Calculated properties

PBEsol run on C54 TiSi2(010) surface, 6.1 Å slab finished: mean density of states in a window of roughly ±0.2 eV centred on EF = 0.626 states/eV per atom
PBEsol run on FePdSi4 (space group R-3m, No. 166) finished: mean density of states in a window of roughly ±0.2 eV centred on EF = 0.404 states/eV per atom
PBE+D3 run on CdO, (001) film, about 12 Å thick, with Zn for the outermost Cd (remark: doubtful) finished: mean density of states in a window of roughly ±0.2 eV centred on EF = 0.048 states/eV per atom
PBEsol run on WGeSi (space group Cmcm, No. 63) finished: mean density of states in a window of roughly ±0.2 eV centred on EF = 0.169 states/eV per atom